Calculated properties

HSE06 predicts that YAu₃O₆ (space group C2/m, No. 12) has a calculated band gap of 2.58 eV. MACE-MPA-0 (machine-learned potential) gives Ta2CoIrGe2 (space group Pmc21) (+1.2% biaxial strain in the (100) plane) a volume per atom of 14.9 A^3/atom. PBEsol predicts that NpNi₂Ge₂ (space group P4/mmm, No. 123) (+1.5% [001] uniaxial strain) has a volume per atom of 15.4 A^3/atom. r²SCAN gives CuAlSeS (space group P-4, No. 81) a reciprocal of the direction-averaged inverse hole effective mass of 0.732 m0. HSE06 predicts that Sn₄ZnSeTe₄ (space group R3m, No. 160) (with the lattice vectors of Pb₄ZnSeTe₄) (remark: doubtful: a control may not isolate what it is meant to, or may not be quite as described) has a calculated minimum vertical band gap of 0.776 eV. HSE06+D3(BJ) predicts that ZrTe₂ (space group P6₃mc, No. 186) (+1.2% [11-20] uniaxial strain) has an average DOS within approximately ±0.2 eV of the Fermi level of 0.150 states/eV per atom. HSE06 predicts that CuBC₄N₄ (space group P-43m, No. 215) has a volume per atom of 16.1 A^3/atom. SCAN+rVV10 gives PbHg₂Zn₃Se₆ (space group Pmm2, No. 25) a reciprocal of the direction-averaged inverse hole effective mass of 0.901 m0 and a 50th-percentile optical transition energy of 4.051 eV. PET-MAD-S 1.6 (machine-learned potential) gives CaMgPH (space group R-3m, No. 166) (+2% (0001) biaxial strain) a ΔE vs. the undeformed cell of 5.473 meV atom⁻¹ and a mean in-plane stress σ_∥ (positive = tensile) of 2.307 GPa. PET-OMat-S (machine-learned potential) predicts that Mg₄La₄Li₃CdIn₄ (space group P-43m, No. 215) has a polycrystalline P-wave velocity of 3.736 km/s, a polycrystalline transverse sound velocity of 2.044 km/s and a Θ_D (elastic) of 230.0 K. HSE06 gives Pt₁₀PbGe (space group Pmmm, No. 47) a volume per atom of 15.7 A^3/atom. HSE06 gives Zr2TiCo2Si3 (space group Cmc21) (-1% biaxial strain in the (001) plane) a calculated band gap of 0.00 eV. rev-vdW-DF2 predicts that Al₂CF₂ (space group R-3m, No. 166) has an electron effective mass m* of 0.48 m0. MS2 predicts that Cd₆S₂SeTe₃ (space group Cm, No. 8) has a calculated minimum vertical band gap of 0.711 eV. HSE06+D3 gives Kr (space group Fm-3m, No. 225) (at 1.5 GPa) an electron effective mass m* of 0.42 m0. As measured, Kr (solid, Fm-3m) at ambient pressure has an electron mass of 0.5 m_e (from Wannier series of methyl iodide impurity, impurity absorption spectra). LDA gives PtCo3Al4 (space group P4/mmm) (-0.75% uniaxial strain along [110]) an average DOS within approximately ±0.2 eV of the Fermi level of 0.310 states/eV per atom, a ΔE vs. the undeformed cell of 0.428 meV atom⁻¹ and a uniaxial stress (+ tensile, − compressive) of -1.990 GPa.